Simulation summary

Task: estimate the DFT (PBE) result for YbMgGaH (P4/nmm).
Answer: magnetic moment per atom 0.00 μ_B/atom

Q: What does DFT (r2SCAN) give for BNaO$_{2}$ (Cmc2$_{1}$)?
A: The magnetic moment per atom is 0.00 μ_B/atom.

Q: What does DFT (r2SCAN) give for O$_{21}$Pb$_{5}$Se$_{2}$Ti$_{6}$ (R-3m)?
A: The magnetic moment per atom is 0.00 μ_B/atom.

Q: What does r2SCAN+rVV10 give for O$_{3}$Sb$_{2}$ (Pmn2$_{1}$)?
A: The magnetic moment per atom is 0.00 μ_B/atom.

Q: What does DFT (r2SCAN) give for Cl$_{4}$Li$_{2}$Mg (R-3)?
A: The magnetic moment per atom is 0.00 μ_B/atom.

Task: estimate the DFT (r2SCAN) result for B$_{4}$Ta$_{3}$ (Immm).
Answer: magnetic moment per atom 0.00 μ_B/atom

Task: estimate the DFT (r2SCAN) result for CuGa$_{3}$O$_{5}$ (P-6m2).
Answer: magnetic moment per atom 0.00 μ_B/atom

Q: What does DFT (r2SCAN) give for Cl$_{3}$H$_{2}$Li (C2/c)?
A: The magnetic moment per atom is 0.00 μ_B/atom.

Q: What does r2SCAN+rVV10 give for RbBiSe2 (R-3m)?
A: The magnetic moment per atom is 0.00 μ_B/atom.

Q: What does DFT (r2SCAN) give for bunsenite (NiO)?
A: The magnetic moment per atom is 0.00 μ_B/atom.

Q: What does r2SCAN+rVV10 give for Bi$_{2}$HfMgNi$_{2}$ (P-4m2)?
A: The magnetic moment per atom is 0.00 μ_B/atom.

Q: What does DFT (r2SCAN) give for CTaW (P3m1)?
A: The magnetic moment per atom is 0.00 μ_B/atom.

Task: estimate the DFT (PBE) result for AsLaNi (P-6m2).
Answer: magnetic moment per atom 0.00 μ_B/atom

Task: estimate the DFT (r2SCAN) result for Ba2Ge2HF (Amm2).
Answer: magnetic moment per atom 0.00 μ_B/atom

Q: What does r2SCAN+rVV10 give for F$_{4}$O$_{5}$Tc$_{2}$ (P-1)?
A: The magnetic moment per atom is 0.00 μ_B/atom.

Task: estimate the r2SCAN+rVV10 result for AgInSiTe$_{4}$ (Pc).
Answer: magnetic moment per atom 0.00 μ_B/atom

Task: estimate the DFT (r2SCAN) result for MoTcZr$_{8}$ (P4/m).
Answer: magnetic moment per atom 0.00 μ_B/atom

Q: What does r2SCAN+rVV10 give for CrMgO$_{4}$ (Cmcm)?
A: The magnetic moment per atom is 0.00 μ_B/atom.

Task: estimate the rev-vdW-DF2 result for Cl$_{5}$K$_{3}$NRe (P1).
Answer: magnetic moment per atom 0.00 μ_B/atom

Q: What does DFT (r2SCAN) give for Ba$_{3}$Hg$_{2}$ (P4/mbm)?
A: The magnetic moment per atom is 0.00 μ_B/atom.

Q: What does DFT (r2SCAN) give for CuZn$_{3}$ (Pmm2)?
A: The magnetic moment per atom is 0.00 μ_B/atom.

Q: What does r2SCAN+rVV10 give for As$_{3}$NaO$_{12}$Sn$_{2}$ (R-3)?
A: The magnetic moment per atom is 0.00 μ_B/atom.

Q: What does DFT (r2SCAN) give for Ag$_{5}$AlRh$_{2}$Si$_{2}$ (P4/mmm)?
A: The magnetic moment per atom is 0.00 μ_B/atom.

Q: What does vdW-DF3-opt2 give for 2H-MoTe$_{2}$ (P6$_{3}$/mmc)?
A: The magnetic moment per atom is 0.00 μ_B/atom.